First-principles data

Q: What does r²SCAN+rVV10 give for L21 TiCu$_2$Al?
A: The density of states within about 0.4 eV of the Fermi energy is 0.405 states/eV per atom.

Q: What does WC give for LaAl$_2$Sn$_2$ (No. 69)?
A: The density of states within about 0.4 eV of the Fermi energy is 0.691 states/eV per atom.

Task: estimate the DFT-r2SCAN result for Ru$_{\mathrm{Fe}}$ in Nb$_2$Fe$_3$Co (No. 166) (1/12 substitution).
Answer: density of states within about 0.4 eV of the Fermi energy 0.986 states/eV per atom, DOS spin polarization near E$_F$ 8.21 %, total magnetization of the cell 34.02 μB and largest single-site spin moment (m$_{max}$) 2.653 μB

Q: What does DFT-HSE06 give for neutral V$_{\mathrm{Si}}$ (site 1 of 7) in TaTi$_7$Si$_7$Ge (No. 6) (32-atom simulation cell)?
A: The density of states within about 0.4 eV of the Fermi energy is 0.454 states/eV per atom.

Q: What does DFT (LDA) give for Zr substituting for Hf (site 2 of 3) in Hf5TiC2N4 (C2/m) (20% Zr)?
A: The density of states within about 0.4 eV of the Fermi energy is 0.289 states/eV per atom.

Q: What does DFT-PBEsol give for a neutral Ge vacancy (next to 4 Ir and 5 Ni) in IrNi3Ge2 (Pmc21) (24-atom cell)?
A: The density of states within about 0.4 eV of the Fermi energy is 0.704 states/eV per atom.

Task: estimate the BEEF-vdW result for Sb$_{\mathrm{Nb}}$ in 1T-NbSe$_2$ (1/9 substitution).
Answer: density of states within about 0.4 eV of the Fermi energy 0.522 states/eV per atom

Task: estimate the DFT-r2SCAN result for neutral O$_{\mathrm{i}}$ in Ca$_2$ScPt$_4$Si$_3$ (No. 21) (30-atom simulation cell) (remark: doubtful: the average over energy may be far from the value at the Fermi level itself, and can even change the other way).
Answer: density of states within about 0.4 eV of the Fermi energy 0.472 states/eV per atom

Task: estimate the DFT-r2SCAN result for Fe$_2$CoAl$_4$ (No. 139) (remark: doubtful: the average over energy may be far from the value at the Fermi level itself, and can even change the other way).
Answer: density of states within about 0.4 eV of the Fermi energy 0.693 states/eV per atom

Task: estimate the DFT-PBEsol result for a neutral W vacancy in Ta2WSi2 (P4/mbm) (30-atom cell).
Answer: density of states within about 0.4 eV of the Fermi energy 0.538 states/eV per atom

Task: estimate the mBEEF result for neutral Ti$_{\mathrm{Nb}}$ (site 2 of 3) in Ti$_4$Nb$_3$ (No. 11) (28-atom simulation cell).
Answer: density of states within about 0.4 eV of the Fermi energy 1.510 states/eV per atom

Task: estimate the r²SCAN+rVV10 result for neutral Ti$_{\mathrm{Co}}$ (next to 6 Co, 2 Ru, 2 Ti and 2 W) in TiWRu$_3$Co$_3$ (No. 99) (32-atom simulation cell).
Answer: density of states within about 0.4 eV of the Fermi energy 0.985 states/eV per atom